## pristine W(110), H2O adsorbed on a full inhibitor layer of 1-hexyne (bound by BuCCH → C6H9* + ½ H2; 5.4 per nm²), 1.48 nm² periodic slab model
RPBE//r2SCAN+rVV10 results
remark: r2SCAN+rVV10 missed its lab check on layers' densities and losses
energy of molecular adsorption, with negative values meaning bound: 0.28 eV

## pristine Cu(111), RuO4 adsorbed on a full inhibitor layer of 1-octanethiol (bound by OctSH → C8H17S* + ½ H2; 6.1 per nm²), 1.48 nm² periodic slab model
r2SCAN+rVV10 results
remark: not checked against measurements
energy of molecular adsorption, with negative values meaning bound: -0.73 eV

## amorphous MoO3 with 4.1 OH per nm² (a model of molybdenum's native oxide), carrying the product of O-H* + Ru(acac)2(CO)2 → O-Ru(acac)(CO)2* + Hacac, H2 adsorbed, 1.46 nm² cell
HSE06-D3(BJ)//r2SCAN+rVV10 results
remark: not checked against measurements; one patch of a glass that a learned potential made; the precursor's own reaction is doubtful
energy of molecular adsorption, with negative values meaning bound: -0.06 eV

## amorphous SiO2 with 4.1 OH per nm², MoCl5 adsorbed on a full inhibitor layer of (dimethylamino)dimethyl(3,3,3-trifluoropropyl)silane (bound by SiMe2(C2H4CF3)(NMe2) + H* → SiC5H10F3* + C2H7N; 2.1 per nm²), 1.45 nm² cell
HSE06-D3(BJ)//r2SCAN+rVV10 results
remark: not checked against measurements; one patch of a glass that a learned potential made; the slab has a lower form
energy of molecular adsorption, with negative values meaning bound: -0.69 eV

## clean (100) surface of TiN, (ethylcyclopentadienyl)(pyrrolyl)ruthenium adsorbed on a full inhibitor layer of bis(dimethylamino)dimethylsilane (bound by SiMe2(NMe2)2 → SiC4H12N* + C2H6N*; 1.1 per nm²), 1.78 nm² periodic slab model
rev-vdW-DF2//r2SCAN+rVV10 results
remark: not checked against measurements; its electronic state is in doubt
energy of molecular adsorption, with negative values meaning bound: -0.54 eV

## amorphous HfO2 with 6.7 F per nm², Mo(CO)6 adsorbed, 1.19 nm² cell
r2SCAN+rVV10 results
remark: not checked against measurements; includes a rearrangement of the surface; one patch of a glass that a learned potential made; the slab has a lower form
energy of molecular adsorption, with negative values meaning bound: -0.97 eV

## pristine Ru(0001), tris(tert-butoxy)(hydroxy)silane adsorbed on a full inhibitor layer of aniline (bound by aniline → C6H6N* + ½ H2; 1.9 per nm²), less one molecule per cell,, 1.57 nm² periodic slab model
rev-vdW-DF2//r2SCAN+rVV10 results
remark: not checked against measurements
energy of molecular adsorption, with negative values meaning bound: -1.51 eV

## molybdenum (110) surface with an ordered (2×1) oxygen adlayer in three-fold hollows at half-monolayer coverage, MoCl5 adsorbed on a full inhibitor layer of (dimethylamino)trimethylsilane (bound by SiMe3(NMe2) → SiC3H9* + C2H6N*; 1.1 per nm²), 1.82 nm² periodic slab model
optB88-vdW//r2SCAN+rVV10 results
remark: not checked against measurements
energy of molecular adsorption, with negative values meaning bound: -2.52 eV

## OH-terminated wz-CoO(0001), 5.7 bridge-bonded OH per nm², a model for cobalt's native oxide, MoO2Cl2 adsorbed on a full inhibitor layer of 3-hexyne (bound by hexyne + H* → C6H11*; 2.8 per nm²), less one molecule per cell,, 1.40 nm² periodic slab model
rev-vdW-DF2//r2SCAN+rVV10 results
remark: not checked against measurements; includes a rearrangement of the surface; this method nearly closes the oxide's gap
energy of molecular adsorption, with negative values meaning bound: -1.98 eV

## Cu2O(100) terminated by 5.6 bridging OH per nm² (native Cu oxide model) with the chemisorbed product of MoF6 at O-H*, namely O-MoF5*, after HF is eliminated, H2 adsorbed, 1.43 nm² periodic slab model
HSE06-D3(BJ)//r2SCAN+rVV10 results
remark: not checked against measurements; its electronic state is in doubt; the precursor's own reaction is doubtful
energy of molecular adsorption, with negative values meaning bound: -0.09 eV

## hydroxylated monoclinic ZrO2(-111), with 4.5 bridging OH per nm², carrying the product of O-H* + Mo(NtBu)2(NMe2)2 → O-Mo(NtBu)2(NMe2)* + HNMe2, H2 adsorbed, 1.33 nm² periodic slab model
optB88-vdW//r2SCAN+rVV10 results
remark: not checked against measurements
energy of molecular adsorption, with negative values meaning bound: -0.12 eV

## amorphous Al2O3 with 7.2 OH per nm², carrying the product of Mo(MeCp)(CO)2(NO) → Mo(MeCp)(CO)(NO)* + CO, H2 adsorbed, 1.11 nm² periodic slab model
rev-vdW-DF2//r2SCAN+rVV10 results
remark: not checked against measurements; one patch of a glass that a learned potential made; the slab has a lower form
energy of molecular adsorption, with negative values meaning bound: -0.11 eV

## 2×1 reconstruction of Si(100) with one NH2 and one H coadsorbed on each dimer and NH2 at the same end of every dimer in a row, MoO2Cl2 adsorbed on a full inhibitor layer of butanethiol (bound by BuSH + NH2* → C4H9S* + NH3; 3.4 per nm²), less one molecule per cell,, 1.18 nm² periodic slab model
r2SCAN+rVV10 results
remark: not checked against measurements
energy of molecular adsorption, with negative values meaning bound: -1.17 eV

## pristine Co(0001), H2 adsorbed on a full inhibitor layer of ethanol (bound by EtOH → C2H5O* + ½ H2; 5.4 per nm²), 1.47 nm² periodic slab model
rev-vdW-DF2//r2SCAN+rVV10 results
remark: r2SCAN+rVV10 missed its lab check on layers' densities and losses; a bond of the adsorbed molecule is much longer than in the gas
energy of molecular adsorption, with negative values meaning bound: 0.01 eV

## β-Si3N4(0001) (surface groups per nm²: 6.0 Si-H, 6.0 NH), MoCl5 adsorbed, 1.50 nm² periodic slab model
ωB97M-V//r2SCAN+rVV10 results
remark: not checked against measurements; includes a rearrangement of the surface; the adsorbed molecule has a nearly broken bond
energy of molecular adsorption, with negative values meaning bound: -1.95 eV

## hydrogen-passivated Si0.5Ge0.5(100)-(2×1) surface with a single H on every dimer atom, bis(cyclopentadienyl)ruthenium adsorbed, 1.22 nm² periodic slab model
HSE06-D3(BJ)//r2SCAN+rVV10 results
remark: not checked against measurements; one random arrangement of the alloy
energy of molecular adsorption, with negative values meaning bound: -0.70 eV

## distorted cubic TaN(100), bare, (ethylcyclopentadienyl)(pyrrolyl)ruthenium adsorbed, 1.54 nm² periodic slab model
r2SCAN+rVV10 results
remark: not checked against measurements; a structure isn't fully relaxed; the adsorbed molecule has a nearly broken bond; the ideal slab's distortion is peculiar to this cell
energy of molecular adsorption, with negative values meaning bound: -3.30 eV

## pristine Pt(111), H2O adsorbed on a full inhibitor layer of 3-hexyne (bound by hexyne → C6H9* + ½ H2; 3.0 per nm²), 1.67 nm² periodic slab model
rev-vdW-DF2//r2SCAN+rVV10 results
remark: r2SCAN+rVV10 missed its lab check on layers' densities and losses
energy of molecular adsorption, with negative values meaning bound: -0.23 eV